First-principles data

r2SCAN+rVV10 with HSE06 band edges run on hexagonal zinc oxide (112̄0) contacted by tetragonal hafnium dihydride (101) (remark: this method failed a lab check: a barrier's change between two metals on one substrate) finished: n-type barrier height = -0.0211 eV, p-type barrier height = 2.54 eV
r2SCAN+rVV10 run on cubic rhodium(110) deposited on cubic gallium antimonide (110), lattice match 2 finished: shortest nearest-neighbor distance across the interface = 2.51 Å, interface dipole = 0.142 eV
r2SCAN+rVV10 run on cubic Nb₃Al₂C(100) deposited on rhombohedral aluminum fluoride (011̄2) finished: shortest nearest-neighbor distance across the interface = 2.04 Å, interface dipole = -2.30 eV
r2SCAN+rVV10 with HSE06 band edges run on monolayer Sb₂Te₂Se stacked on monolayer germanium monosulfide (remark: this method failed a lab check: barrier for holes) finished: valence band offset (GeS relative to Sb₂Te₂Se) = -0.291 eV
r2SCAN+rVV10 with HSE06 band edges run on WSi2N4 on PbI2 (remark: this method failed a lab check: barrier for holes) finished: valence band offset (PbI₂ relative to WSi₂N₄) = -1.11 eV
r2SCAN+rVV10 run on C2/m BaBiO3(111) on I-42d AgAlSe2(101) finished: ideal work of separation (W_sep) = 1.48 J/m^2, shortest nearest-neighbor distance across the interface = 1.71 Å, interface dipole = -1.47 eV
r2SCAN+rVV10 run on Fm-3m Ar(111) on P63mc ZnO(0001)B, fit 3 finished: ideal work of separation (W_sep) = 0.211 J/m^2, shortest nearest-neighbor distance across the interface = 2.83 Å, interface dipole = 0.0216 eV
r2SCAN+rVV10 run on I41/amd Sn(110) on R-3m Y2C(10-14), fit 3 finished: ideal work of separation (W_sep) = 1.99 J/m^2, shortest nearest-neighbor distance across the interface = 2.30 Å, Φ(Sn) − Φ(Y₂C) = 1.69 eV
r2SCAN with HSE06 band edges run on Sn₃Hf deposited on a-Al₂O₃ (remark: a learned potential made the glass; doubtful) finished: p-type barrier height = 4.08 eV
r2SCAN+rVV10 run on cubic copper(110) deposited on cubic iron(110) finished: ideal work of separation (W_sep) = 3.71 J/m^2, shortest nearest-neighbor distance across the interface = 2.36 Å, Φ(Cu) − Φ(Fe) = -0.483 eV
r2SCAN+rVV10 with HSE06 band edges run on P4mm PbTiO3(100) on P4/nmm BiOI(001) finished: valence band offset (PbTiO₃ relative to BiOI) = 1.55 eV, conduction band offset (PbTiO₃ relative to BiOI) = 2.39 eV
r2SCAN+rVV10 run on hexagonal NbAu₂(101̄0) deposited on cubic lanthanum aluminate (110) finished: shortest nearest-neighbor distance across the interface = 1.99 Å, interface dipole = 1.06 eV
r2SCAN+rVV10 run on tetragonal Ba₂Nb₅O₉(001) deposited on cubic beryllium telluride (100), lattice match 2 (remark: this method failed a lab check: work of separation) finished: ideal work of separation (W_sep) = 1.52 J/m^2
r2SCAN+rVV10 with HSE06 band edges run on tetragonal copper gallium telluride (103) contacted by hexagonal cadmium(0001) (remark: this method failed a lab check: a barrier's change between two metals on one substrate) finished: n-type barrier height = 0.833 eV, p-type barrier height = 0.366 eV
r2SCAN+rVV10 with HSE06 band edges run on Fm-3m Ag(110) on F-43m TiCoSb(110), fit 3 (remark: this method failed a lab check: a barrier's change between two metals on one substrate) finished: n-type barrier height = 0.769 eV, p-type barrier height = 0.631 eV
r2SCAN+rVV10 run on rhombohedral La₄Ti₃O₁₂(101̄4) deposited on tetragonal CZTS(100) finished: shortest nearest-neighbor distance across the interface = 1.89 Å
r2SCAN+rVV10 run on tetragonal gold(I) bromide (001) deposited on orthorhombic phosphorus pentoxide (100) finished: ideal work of separation (W_sep) = 0.126 J/m^2, shortest nearest-neighbor distance across the interface = 2.98 Å, interface dipole = -0.0834 eV
HSE06 with r2SCAN's spin-orbit shift run on monolayer palladium disulfide stacked on monolayer WTeS finished: calculated energy gap of WTeS = 1.65 eV, calculated energy gap of PdS₂ = 2.21 eV
r2SCAN with HSE06 band edges run on CoTi deposited on a-HfO₂ (remark: a learned potential made the glass; doubtful) finished: p-type barrier height = 4.19 eV
r²SCAN run on SrCaAl4 (Imm2) finished: G = 36 GPa, Young's modulus (Y) = 87 GPa
r2SCAN+rVV10 with HSE06 band edges run on film of tetragonal praseodymium oxychloride (001) on hexagonal molybdenum diselenide (0001) (remark: 4f levels left out) finished: valence band offset (PrOCl relative to MoSe₂) = -2.60 eV, conduction band offset (PrOCl relative to MoSe₂) = 1.89 eV
r2SCAN+rVV10 run on cubic thorium monotelluride (110) deposited on tetragonal zinc diphosphide (001) finished: shortest nearest-neighbor distance across the interface = 2.74 Å, interface dipole = -1.34 eV
r2SCAN+rVV10 run on tetragonal V₃B₂(100) deposited on tetragonal tin(IV) fluoride (001) (remark: this method failed a lab check: work of separation) finished: ideal work of separation (W_sep) = 3.24 J/m^2
r2SCAN+rVV10 run on C2 BaTi2O5(10-1) on I4/mmm Th2N2Te(103) finished: ideal work of separation (W_sep) = 1.76 J/m^2, shortest nearest-neighbor distance across the interface = 1.89 Å, interface dipole = -0.160 eV
r2SCAN+rVV10 run on trigonal palladium ditelluride (0001) deposited on trigonal barium zincate (101̄0) (remark: this method failed a lab check: work of separation) finished: ideal work of separation (W_sep) = 0.699 J/m^2
r2SCAN+rVV10 run on Ta₂NbTe₆ (#12) finished: average volume per atom = 26.8 Å3/atom
r2SCAN+rVV10 with HSE06 band edges run on monolayer indium monoselenide stacked on monolayer cadmium iodide finished: conduction band offset (InSe relative to CdI₂) = -0.517 eV
r²SCAN run on Ni₂Ir (#63) finished: G = 111 GPa, Young's modulus (Y) = 287 GPa
r2SCAN+rVV10 run on hexagonal magnesium(0001) deposited on cubic calcium(111) finished: ideal work of separation (W_sep) = 1.21 J/m^2, shortest nearest-neighbor distance across the interface = 3.17 Å, Φ(Mg) − Φ(Ca) = 0.731 eV
r2SCAN+rVV10 run on cubic rubidium bromide (100) deposited on cubic magnesium ditelluride (100) finished: ideal work of separation (W_sep) = 0.231 J/m^2, shortest nearest-neighbor distance across the interface = 3.60 Å, interface dipole = -0.796 eV
r2SCAN+rVV10 with HSE06 band edges run on film of cubic zinc selenide (110) on cubic potassium selenide (110), lattice match 2 finished: valence band offset (ZnSe relative to K₂Se) = 0.730 eV, conduction band offset (ZnSe relative to K₂Se) = 0.111 eV
r²SCAN run on Ca₂Sn₃O₈ (#12) finished: average volume per atom = 13.9 Å3/atom